r2SCAN+rVV10 run on CuInSi₂As₄ (No. 82) finished: bulk elastic modulus = 79 GPa
r2SCAN run on Mn₄Al₃ (No. 12) finished: bulk elastic modulus = 74 GPa
r2SCAN run on Sr₂Ca₃Cr₂O₇ (No. 71) finished: bulk elastic modulus = 113 GPa
r2SCAN run on Lu₃Ti₁₃C₈ (No. 166) finished: bulk elastic modulus = 126 GPa